Compound; Symmetry; Case; expt.; Functional; Remark; Effective mass of electrons [m_0]
lead sulfide; Cmcm; -; PbS (Fm-3m): electron mass 0.1 m_e; r²SCAN+rVV10; doubtful; 0.23
Sr₂BN₂I; R3̄m; -; -; GGA-PBEsol; -; 0.37
orthorhombic tridymite (silica); C222₁; +3% equibiaxial strain in (100); SiO2 (amorphous): electron mass 0.5 m_e (film, tunnelling effective mass, thermally grown thin oxide, Fowler-Nordheim tunnelling); GGA-PBE; -; 0.57
ordered ZnSe₀.₆Te₀.₄; Imm2; uniaxial strain ∥ [001]: +2%; -; GGA-PBEsol; -; 0.08
molybdenum disulfide; -; free-standing 2D crystal, +1.2% equibiaxial in-plane strain; -; GGA-PBEsol; -; 0.42
ordered W₀.₅Mo₀.₅Se₂; -; free-standing 2D crystal; -; GFN1-xTB (tight binding); -; 0.58
ZrHfSnPbO₆; F4̄3m; -; -; vdW-DF2; -; 0.28
Y2HfGeO7; Cm; -; -; GGA-PBEsol; -; 0.48
ordered In₀.₈Ga₀.₂P; Imm2; uniaxial strain ∥ [001]: -1.5%; -; GGA-PBEsol; -; 0.06
Sc2InAlO6; R3; -; -; GGA-PBE; -; 0.51
H2Sb2ZrO6; P-3m1; -; -; LDA+U; -; 0.62
ZrPbO₂Se; P4mm; +2% equibiaxial strain in (100); -; GGA-PBE; doubtful; 0.53
Al2TeSe; R3m; -; -; LDA (VWN); -; 0.34
BAl5P6; Cm; -; -; PBE+D3(BJ); -; 0.40
InAl2Sb3; Cm; -; -; GGA-PBEsol; -; 0.14
ZrSi₃C₄; P3m1; -; -; GFN1-xTB (tight binding); doubtful; 2.29